Relaxed structures from a DFT study of Mo on Si's site at the Si core of the Frank partial of vacancy type in SiC (P63mc)

They can include metastable forms and reference structures, such as a clean host or a free molecule. Learned potentials proposed many of the starting structures, and made any amorphous part.

The defect in the dipole's cell (C360MoSi359, net moment 2 μB), relaxed in r2SCAN:
720
Lattice="15.9459 -19.0004 0.0069 16.0182 19.0004 0.1043 0 0 12.3107" pbc="T T T"
C 15.934 -9.075 0.032
Si 19.472 -8.436 0.047
C 14.197 -6.49 0.049
C 21.251 -8.998 0.052
Si 24.797 -8.044 0.065
C 19.481 -6.547 0.067
Si 15.983 -5.931 0.064
Si 21.236 -5.867 0.071
C 16.036 -4.059 0.097
C 21.253 -4 0.086
C 10.714 -3.708 0.065
Si 17.799 -3.437 0.1
Si 12.553 -3.337 0.098
C 17.882 -1.561 0.135
Si 16.139 -0.933 0.148
Si 21.348 -0.916 0.112
Si 19.481 1.566 0.15
C 8.99 2.861 0.118
C 19.47 3.435 0.124
Si 21.22 4.028 0.103
Si 16.028 4.06 0.14
C 10.688 5.601 0.113
Si 7.115 5.743 0.066
C 16.008 5.932 0.116
C 21.262 5.877 0.09
Si 12.456 6.373 0.115
Si 17.766 6.579 0.107
C 7.125 7.651 0.065
C 12.467 8.251 0.095
C 17.766 8.469 0.088
Si 10.658 8.678 0.086
Si 15.989 9.081 0.089
C 10.662 10.559 0.068
C 12.698 -1.511 0.177
Si 10.986 -0.871 0.229
C 16.131 0.933 0.178
C 21.176 0.91 0.163
Si 14.392 1.551 0.198
C 14.292 3.41 0.154
Si 10.734 3.743 0.15
C 11.049 0.917 0.288
Si 9.228 1.022 0.395
Si 6.356 0.232 1.224
C 4.493 -0.356 1.349
C 8.002 -3.316 1.407
Si 4.458 -2.304 1.422
Si 0.787 0.323 1.435
C 25.239 0.437 1.386
C 16.778 -16.754 1.478
C 18.613 -14.201 1.523
C 13.22 -14.046 1.511
Si 15.019 -13.493 1.52
Si 20.402 -13.52 1.549
C 15.035 -11.573 1.546
C 9.723 -11.109 1.524
Si 13.277 -10.831 1.542
C 7.944 -8.385 1.504
Si 11.512 -8.151 1.541
C 6.166 -5.671 1.479
Si 7.972 -5.222 1.464
C 2.629 -2.9 1.45
Si 24.255 -1.1 1.513
Si 27.133 0.534 1.542
C 6.348 2.285 1.48
Si 2.659 2.877 1.474
C 20.398 -11.589 1.575
Si 18.604 -10.998 1.563
C 18.597 -9.096 1.581
C 13.263 -8.935 1.557
C 23.923 -8.751 1.602
Si 16.829 -8.458 1.576
Si 22.117 -8.308 1.595
C 16.847 -6.567 1.6
C 22.118 -6.438 1.607
C 11.521 -6.267 1.557
Si 18.613 -5.936 1.609
Si 13.341 -5.834 1.59
Si 23.866 -5.714 1.603
C 18.655 -4.06 1.634
C 13.403 -3.984 1.633
C 23.846 -3.891 1.601
Si 15.187 -3.418 1.641
Si 20.406 -3.403 1.633
Si 9.82 -3.012 1.607
Si 25.502 -2.986 1.596
C 29.111 -2.935 1.58
C 30.894 -0.308 1.553
Si 22.081 1.578 1.588
C 27.341 2.508 1.59
Si 29.164 3.017 1.595
Si 8.038 3.304 1.631
C 22.039 3.405 1.633
Si 23.86 3.75 1.616
C 8.027 5.215 1.617
C 23.918 5.624 1.605
C 18.638 5.939 1.649
Si 25.737 5.983 1.616
Si 9.775 6.094 1.644
Si 20.411 6.522 1.636
C 9.795 7.978 1.628
Si 7.98 8.37 1.606
C 15.122 8.423 1.632
C 20.414 8.401 1.621
Si 23.992 8.722 1.614
Si 13.328 8.94 1.63
Si 18.653 9.084 1.624
C 13.319 10.839 1.61
C 18.641 10.981 1.608
Si 11.511 11.295 1.604
Si 22.203 11.419 1.604
Si 16.857 11.636 1.606
C 11.498 13.209 1.593
C 16.842 13.557 1.589
Si 13.218 14.089 1.588
Si 18.639 14.176 1.581
Si 14.972 16.755 1.566
C 15.285 -1.553 1.685
C 20.508 -1.535 1.666
Si 13.556 -0.916 1.714
Si 18.742 -0.932 1.675
C 13.575 0.926 1.748
C 18.714 0.935 1.722
Si 16.966 1.566 1.717
C 11.681 3.319 1.701
C 16.895 3.442 1.682
Si 13.41 3.989 1.69
Si 18.636 4.067 1.667
C 13.371 5.84 1.658
Si 15.124 6.538 1.652
C 9.955 -1.18 1.797
Si 11.833 1.505 1.802
C 8.769 -0.07 2.042
C 7.286 -0.559 2.608
Si 7.183 -2.509 2.901
Si 3.565 0.306 2.922
C 14.035 -16.696 3.019
Si 15.866 -16.1 3.023
Si 8.846 -7.849 3.043
C 8.834 -5.949 3.021
Si 5.314 -4.944 3.01
C 5.348 -3 2.971
C 1.719 -0.324 2.963
C 3.584 2.237 3.003
Si 5.402 2.907 3.028
C 15.907 -14.175 3.053
Si 17.707 -13.558 3.065
Si 12.354 -13.322 3.052
C 17.713 -11.638 3.095
C 12.37 -11.399 3.074
Si 15.937 -10.972 3.089
Si 21.262 -10.887 3.122
Si 10.629 -10.577 3.064
C 15.935 -9.075 3.109
C 21.252 -8.998 3.129
C 10.597 -8.682 3.073
Si 14.176 -8.37 3.101
Si 19.474 -8.434 3.125
Si 24.798 -8.045 3.142
C 14.198 -6.49 3.126
C 19.485 -6.543 3.145
C 24.801 -6.174 3.14
Si 15.984 -5.93 3.142
Si 21.242 -5.863 3.149
Si 10.663 -5.573 3.095
Si 26.525 -5.276 3.137
C 10.713 -3.708 3.142
Si 23.016 -3.317 3.144
C 26.5 -3.344 3.132
Si 28.167 -2.329 3.116
C 23.208 -1.407 3.143
C 28.077 -0.278 3.075
Si 29.962 0.351 3.091
C 24.614 3.02 3.148
Si 26.464 3.25 3.135
C 5.38 4.87 3.08
C 26.571 5.208 3.15
Si 7.115 5.743 3.143
Si 23.076 6.329 3.148
C 7.125 7.651 3.142
C 10.662 10.559 3.145
C 21.304 10.852 3.145
C 15.974 10.983 3.149
Si 14.174 11.552 3.145
Si 19.538 11.591 3.143
C 14.148 13.493 3.13
C 19.529 13.51 3.123
Si 15.929 14.189 3.125
C 15.905 16.117 3.106
Si 17.729 16.752 3.092
C 16.038 -4.058 3.174
C 21.269 -3.988 3.166
Si 17.802 -3.436 3.177
Si 12.552 -3.337 3.175
C 17.886 -1.56 3.21
Si 16.142 -0.935 3.224
Si 21.394 -0.925 3.2
Mo 23.879 0.975 3.169
Si 19.601 1.579 3.236
C 8.99 2.861 3.196
C 14.297 3.409 3.232
C 19.495 3.433 3.211
Si 10.734 3.743 3.227
Si 21.241 4.017 3.198
Si 16.033 4.059 3.219
C 10.687 5.602 3.191
C 16.01 5.932 3.194
C 21.272 5.868 3.178
Si 12.456 6.373 3.192
Si 17.769 6.577 3.186
C 23.075 8.206 3.152
C 12.467 8.251 3.173
C 17.767 8.468 3.166
Si 10.658 8.678 3.164
Si 21.321 8.962 3.157
Si 15.99 9.081 3.167
C 12.697 -1.512 3.254
Si 10.985 -0.872 3.307
C 16.139 0.93 3.254
C 21.435 0.936 3.272
Si 14.398 1.55 3.275
C 11.048 0.916 3.365
Si 9.226 1.022 3.472
Si 6.355 0.232 4.301
C 4.493 -0.355 4.427
Si 7.972 -5.222 4.541
C 8.001 -3.316 4.484
C 2.629 -2.899 4.528
Si 4.458 -2.303 4.499
Si 0.79 0.324 4.513
C 16.78 -16.753 4.555
C 18.614 -14.201 4.6
C 13.225 -14.043 4.587
Si 15.023 -13.491 4.595
Si 20.402 -13.52 4.626
C 15.036 -11.572 4.622
C 9.725 -11.104 4.601
Si 18.605 -10.997 4.64
Si 13.277 -10.831 4.615
C 13.263 -8.935 4.632
C 7.944 -8.384 4.582
Si 11.512 -8.15 4.617
C 11.521 -6.267 4.634
C 6.166 -5.67 4.557
C 30.9 -0.307 4.634
C 25.419 0.347 4.622
Si 27.251 0.504 4.619
C 6.348 2.285 4.558
Si 2.661 2.877 4.551
Si 14.976 16.755 4.645
C 20.399 -11.589 4.652
C 18.598 -9.096 4.657
C 23.924 -8.75 4.68
Si 16.829 -8.457 4.653
Si 22.117 -8.309 4.673
C 16.848 -6.566 4.677
C 22.118 -6.44 4.685
Si 18.614 -5.935 4.686
Si 13.341 -5.834 4.666
Si 23.868 -5.721 4.682
C 18.658 -4.058 4.71
C 13.403 -3.984 4.709
C 23.851 -3.901 4.684
Si 15.187 -3.419 4.718
Si 20.41 -3.399 4.71
Si 9.82 -3.012 4.684
Si 25.52 -3.021 4.681
C 29.115 -2.937 4.659
C 20.519 -1.528 4.737
Si 24.297 -1.144 4.713
Si 18.753 -0.933 4.746
C 27.363 2.505 4.665
Si 29.179 3.022 4.666
Si 8.037 3.305 4.708
Si 23.865 3.794 4.663
C 8.027 5.215 4.695
C 23.92 5.648 4.689
C 13.371 5.84 4.735
C 18.641 5.937 4.727
Si 25.742 5.992 4.685
Si 9.775 6.094 4.721
Si 15.124 6.538 4.729
Si 20.413 6.521 4.718
C 9.795 7.978 4.705
Si 7.98 8.37 4.684
C 15.122 8.423 4.709
C 20.415 8.4 4.7
Si 23.992 8.724 4.692
Si 13.328 8.94 4.707
Si 18.654 9.084 4.701
C 13.319 10.84 4.688
C 18.641 10.981 4.685
Si 11.511 11.295 4.683
Si 22.203 11.42 4.682
Si 16.857 11.636 4.684
C 11.497 13.21 4.673
C 16.842 13.558 4.666
Si 13.22 14.087 4.667
Si 18.639 14.177 4.658
C 15.285 -1.554 4.76
Si 13.556 -0.917 4.79
C 13.575 0.925 4.821
C 18.761 0.936 4.775
Si 16.991 1.566 4.777
C 11.681 3.319 4.777
C 16.903 3.44 4.758
C 22.06 3.402 4.766
Si 13.411 3.989 4.765
Si 18.644 4.063 4.754
C 9.954 -1.181 4.875
Si 11.833 1.505 4.877
Si 22.149 1.583 4.922
C 8.768 -0.07 5.12
C 7.285 -0.559 5.686
C 5.348 -3 6.049
Si 7.183 -2.508 5.978
C 1.72 -0.323 6.042
Si 3.566 0.306 6.001
Si 24.638 1.261 5.98
C 14.041 -16.693 6.098
Si 15.87 -16.098 6.1
C 15.909 -14.172 6.13
Si 17.708 -13.557 6.143
Si 12.376 -13.303 6.13
Si 10.632 -10.572 6.141
Si 8.846 -7.848 6.121
C 8.834 -5.948 6.098
Si 5.314 -4.944 6.088
C 3.585 2.238 6.081
Si 5.402 2.908 6.106
C 17.714 -11.637 6.172
C 12.377 -11.388 6.153
Si 15.938 -10.971 6.166
Si 21.262 -10.887 6.199
C 15.935 -9.074 6.185
C 21.251 -8.998 6.207
C 10.598 -8.679 6.151
Si 14.176 -8.369 6.178
Si 19.472 -8.436 6.203
Si 24.798 -8.046 6.222
C 14.198 -6.489 6.202
C 19.483 -6.546 6.223
C 24.802 -6.175 6.221
Si 15.984 -5.93 6.219
Si 21.238 -5.867 6.227
Si 10.663 -5.572 6.172
Si 26.528 -5.277 6.223
C 21.26 -3.998 6.243
C 10.713 -3.708 6.219
Si 23.001 -3.325 6.226
C 26.507 -3.348 6.222
Si 28.177 -2.334 6.2
C 23.174 -1.43 6.219
C 28.109 -0.279 6.171
Si 29.979 0.351 6.182
C 24.682 3.083 6.203
Si 26.55 3.32 6.208
C 5.38 4.87 6.158
C 26.592 5.241 6.226
Si 7.115 5.743 6.221
Si 23.071 6.338 6.229
C 7.125 7.651 6.22
C 23.073 8.212 6.231
C 12.467 8.251 6.25
C 17.767 8.468 6.243
Si 10.658 8.678 6.242
Si 21.32 8.964 6.236
Si 15.99 9.081 6.244
C 10.663 10.559 6.224
C 21.303 10.854 6.223
C 15.974 10.983 6.226
Si 14.174 11.552 6.224
Si 19.538 11.592 6.221
C 14.148 13.493 6.209
C 19.529 13.511 6.201
Si 15.93 14.189 6.203
C 15.906 16.117 6.186
Si 17.729 16.752 6.17
C 16.038 -4.058 6.25
Si 17.802 -3.435 6.252
Si 12.552 -3.338 6.252
C 17.887 -1.559 6.279
C 12.696 -1.512 6.33
Si 16.143 -0.935 6.296
Si 21.386 -0.913 6.289
C 16.147 0.932 6.316
Si 14.402 1.55 6.343
Si 19.566 1.564 6.348
C 8.989 2.862 6.273
C 14.297 3.409 6.307
C 19.49 3.43 6.3
Si 10.733 3.743 6.304
Si 21.237 4.02 6.304
Si 16.033 4.058 6.294
C 10.687 5.602 6.268
C 16.009 5.931 6.27
C 21.268 5.871 6.265
Si 12.456 6.373 6.269
Si 17.768 6.577 6.263
Si 10.984 -0.872 6.383
C 11.047 0.916 6.44
C 21.326 0.924 6.419
Si 9.226 1.022 6.549
Si 6.355 0.232 7.38
C 4.493 -0.355 7.505
C 16.781 -16.752 7.634
C 6.166 -5.669 7.634
Si 7.972 -5.222 7.619
C 8.002 -3.315 7.562
C 2.629 -2.899 7.607
Si 4.458 -2.303 7.577
Si 0.793 0.324 7.595
C 25.27 0.458 7.596
C 6.348 2.285 7.636
Si 2.661 2.878 7.63
C 18.614 -14.2 7.678
C 13.229 -14.039 7.665
Si 15.027 -13.489 7.674
Si 20.403 -13.519 7.704
C 15.038 -11.57 7.7
C 20.399 -11.589 7.73
C 9.727 -11.098 7.679
Si 18.604 -10.998 7.718
Si 13.282 -10.825 7.695
C 18.597 -9.097 7.735
C 13.264 -8.932 7.71
Si 16.828 -8.458 7.731
C 7.944 -8.382 7.66
Si 11.512 -8.149 7.695
C 11.521 -6.266 7.712
Si 13.341 -5.834 7.744
C 29.117 -2.938 7.741
Si 24.238 -1.106 7.735
C 30.906 -0.307 7.719
Si 27.209 0.524 7.68
C 27.366 2.519 7.741
Si 29.188 3.025 7.746
C 16.842 13.558 7.745
Si 13.221 14.086 7.747
Si 18.639 14.177 7.736
Si 14.978 16.755 7.726
C 23.924 -8.751 7.758
Si 22.118 -8.309 7.751
C 16.846 -6.567 7.755
C 22.119 -6.439 7.763
Si 18.611 -5.937 7.764
Si 23.869 -5.717 7.761
C 18.651 -4.062 7.787
C 13.403 -3.984 7.786
C 23.851 -3.896 7.763
Si 15.187 -3.418 7.794
Si 20.402 -3.403 7.787
Si 9.821 -3.011 7.762
Si 25.505 -2.982 7.759
C 15.285 -1.553 7.833
C 20.499 -1.539 7.813
Si 18.739 -0.935 7.825
Si 8.038 3.304 7.786
C 16.892 3.441 7.837
C 22.085 3.371 7.837
Si 23.874 3.804 7.758
Si 13.409 3.989 7.841
Si 18.633 4.065 7.832
C 8.027 5.215 7.773
C 23.927 5.65 7.757
C 13.37 5.84 7.811
C 18.635 5.939 7.805
Si 25.749 6.003 7.769
Si 9.775 6.093 7.799
Si 15.122 6.538 7.805
Si 20.408 6.524 7.797
C 9.796 7.977 7.783
Si 7.98 8.37 7.761
C 15.122 8.423 7.786
C 20.413 8.403 7.778
Si 23.992 8.728 7.77
Si 13.328 8.94 7.785
Si 18.652 9.085 7.779
C 13.319 10.839 7.766
C 18.64 10.982 7.763
Si 11.511 11.294 7.762
Si 22.203 11.421 7.759
Si 16.857 11.637 7.762
C 11.499 13.208 7.754
Si 13.556 -0.916 7.865
C 13.574 0.926 7.891
C 18.704 0.93 7.863
Si 16.963 1.565 7.858
C 11.68 3.319 7.854
C 9.955 -1.18 7.952
Si 11.833 1.505 7.951
Si 22.18 1.528 8.023
C 8.769 -0.07 8.197
C 7.286 -0.558 8.764
C 5.348 -3 9.126
Si 7.183 -2.508 9.056
C 1.721 -0.324 9.122
Si 3.566 0.306 9.08
Si 24.467 1.286 9.065
C 14.038 -16.693 9.177
Si 15.869 -16.099 9.179
C 15.909 -14.173 9.209
Si 17.708 -13.557 9.221
Si 12.377 -13.299 9.209
C 17.714 -11.637 9.25
C 12.38 -11.384 9.23
Si 15.939 -10.971 9.245
Si 10.634 -10.57 9.221
C 10.599 -8.677 9.229
Si 8.847 -7.847 9.199
C 8.834 -5.947 9.176
Si 5.314 -4.943 9.166
C 28.061 -0.273 9.237
C 3.584 2.238 9.16
Si 5.402 2.908 9.184
C 5.38 4.87 9.236
Si 17.729 16.752 9.249
Si 21.262 -10.887 9.277
C 15.934 -9.075 9.264
C 21.251 -8.998 9.285
Si 14.176 -8.368 9.257
Si 19.472 -8.436 9.28
Si 24.798 -8.045 9.299
C 14.197 -6.489 9.281
C 19.481 -6.547 9.3
C 24.801 -6.175 9.299
Si 15.982 -5.931 9.297
Si 21.237 -5.868 9.304
Si 10.663 -5.572 9.251
Si 26.523 -5.271 9.299
C 16.034 -4.059 9.328
C 21.255 -4 9.319
C 10.714 -3.707 9.297
Si 17.796 -3.438 9.33
Si 12.554 -3.337 9.33
Si 22.994 -3.317 9.299
C 26.497 -3.342 9.296
Si 28.162 -2.334 9.275
C 23.154 -1.419 9.283
Si 29.962 0.354 9.254
C 24.694 3.104 9.277
Si 26.541 3.325 9.29
C 26.597 5.248 9.303
C 10.688 5.601 9.346
Si 7.115 5.743 9.299
C 16.005 5.933 9.347
C 21.268 5.863 9.334
Si 23.07 6.334 9.305
Si 12.456 6.373 9.347
Si 17.763 6.58 9.339
C 7.125 7.651 9.298
C 23.073 8.209 9.307
C 12.467 8.251 9.328
C 17.764 8.47 9.32
Si 10.658 8.677 9.32
Si 21.319 8.966 9.312
Si 15.988 9.082 9.321
C 10.662 10.558 9.301
C 21.304 10.855 9.3
C 15.973 10.984 9.304
Si 14.174 11.552 9.302
Si 19.538 11.592 9.298
C 14.149 13.493 9.288
C 19.53 13.511 9.279
Si 15.93 14.189 9.282
C 15.906 16.117 9.265
C 17.875 -1.564 9.358
C 12.699 -1.511 9.408
Si 16.135 -0.934 9.374
Si 21.357 -0.912 9.364
C 16.12 0.931 9.394
Si 14.387 1.551 9.421
Si 19.523 1.558 9.418
C 8.99 2.861 9.351
C 14.289 3.41 9.384
C 19.483 3.429 9.37
Si 10.734 3.742 9.382
Si 21.238 4.004 9.366
Si 16.023 4.06 9.37
Si 10.987 -0.871 9.461
C 11.05 0.917 9.518
C 21.248 0.916 9.481
Si 9.228 1.022 9.627
Si 6.356 0.232 10.457
C 8.002 -3.315 10.64
C 4.494 -0.356 10.583
C 25.238 0.473 10.645
C 16.777 -16.753 10.713
C 13.227 -14.04 10.743
C 7.944 -8.384 10.738
C 6.167 -5.67 10.712
Si 7.972 -5.222 10.697
C 2.63 -2.9 10.685
Si 4.459 -2.303 10.655
Si 0.786 0.324 10.671
C 6.349 2.285 10.713
Si 2.659 2.877 10.708
C 18.613 -14.201 10.757
Si 15.025 -13.49 10.753
Si 20.402 -13.52 10.782
C 15.038 -11.571 10.778
C 20.398 -11.589 10.808
C 9.727 -11.099 10.756
Si 18.604 -10.998 10.796
Si 13.281 -10.825 10.774
C 18.597 -9.097 10.813
C 13.264 -8.932 10.79
C 23.923 -8.751 10.836
Si 16.828 -8.459 10.81
Si 22.117 -8.308 10.828
Si 11.512 -8.149 10.775
C 16.844 -6.568 10.833
C 22.118 -6.439 10.841
C 11.521 -6.266 10.79
Si 18.609 -5.939 10.841
Si 13.341 -5.834 10.823
Si 23.867 -5.713 10.837
C 23.846 -3.893 10.837
Si 9.821 -3.011 10.84
Si 25.497 -2.974 10.835
C 29.11 -2.934 10.816
Si 24.227 -1.094 10.795
C 30.889 -0.307 10.793
Si 27.171 0.529 10.758
C 27.357 2.519 10.819
Si 29.178 3.023 10.826
Si 23.87 3.801 10.834
C 23.925 5.649 10.835
Si 25.748 6.001 10.847
Si 7.98 8.37 10.839
Si 23.992 8.724 10.848
C 13.319 10.839 10.844
C 18.64 10.982 10.84
Si 11.51 11.295 10.838
Si 22.203 11.42 10.838
Si 16.857 11.637 10.839
C 11.497 13.209 10.829
C 16.842 13.558 10.822
Si 13.218 14.088 10.824
Si 18.64 14.177 10.814
Si 14.971 16.755 10.802
C 18.646 -4.065 10.865
C 13.403 -3.983 10.865
Si 15.187 -3.418 10.874
Si 20.395 -3.408 10.863
C 15.286 -1.552 10.916
C 20.482 -1.549 10.889
Si 13.556 -0.916 10.946
Si 18.725 -0.936 10.9
C 18.658 0.928 10.931
Si 16.936 1.566 10.932
Si 8.038 3.304 10.864
C 11.679 3.319 10.933
C 16.883 3.443 10.91
C 22.078 3.371 10.9
Si 13.408 3.989 10.921
Si 18.624 4.069 10.898
C 8.027 5.215 10.85
C 13.37 5.84 10.891
C 18.632 5.942 10.878
Si 9.775 6.093 10.877
Si 15.122 6.538 10.884
Si 20.406 6.527 10.865
C 9.795 7.977 10.861
C 15.122 8.424 10.865
C 20.412 8.405 10.852
Si 13.327 8.94 10.863
Si 18.651 9.086 10.856
C 9.957 -1.18 11.03
C 13.575 0.927 10.977
Si 11.833 1.505 11.033
Si 22.147 1.521 11.035
C 8.77 -0.069 11.275
C 7.287 -0.559 11.842
Si 7.184 -2.508 12.134
Si 5.314 -4.944 12.244
C 5.348 -3 12.204
C 1.718 -0.324 12.197
Si 3.565 0.306 12.156
Si 24.466 1.263 12.181
C 3.584 2.237 12.237
C 14.029 -16.694 12.256
Si 15.863 -16.1 12.258
C 15.906 -14.174 12.287
Si 17.706 -13.558 12.299
Si 12.371 -13.304 12.287
C 17.713 -11.638 12.328
C 12.378 -11.388 12.307
Si 15.937 -10.972 12.323
Si 10.631 -10.575 12.3
C 10.598 -8.68 12.307
Si 14.176 -8.37 12.336
Si 8.846 -7.849 12.277
C 8.834 -5.948 12.254
Si 10.663 -5.572 12.328
C 23.141 -1.421 12.348
C 28.039 -0.272 12.317
Si 29.946 0.354 12.332
Si 5.402 2.907 12.261
C 5.38 4.87 12.314
C 15.904 16.117 12.34
Si 17.728 16.752 12.326
Si 21.262 -10.887 12.355
C 24.8 -6.172 12.375
Si 26.523 -5.271 12.372
Si 22.99 -3.316 12.371
C 26.495 -3.345 12.368
Si 28.155 -2.327 12.351
C 24.681 3.09 12.352
Si 26.526 3.315 12.369
C 26.591 5.24 12.381
Si 23.071 6.326 12.386
C 23.074 8.205 12.386
Si 21.32 8.962 12.389
C 21.304 10.852 12.378
C 15.973 10.983 12.382
Si 14.174 11.553 12.379
Si 19.538 11.591 12.376
C 14.148 13.493 12.363
C 19.53 13.51 12.357
Si 15.929 14.189 12.358
